First-principles data

| Crystal | System | Method | Remark | Alloy formation energy referenced to the corresponding SiC and GeC sheets [meV/atom] |
|---|---|---|---|---|
| ordered Si$_{0.75}$Ge$_{0.25}$C | 2D slab | PET-MAD-S 1.6 (machine-learned potential) | doubtful: the cell and its end members may not have kept one structure | 2.011 |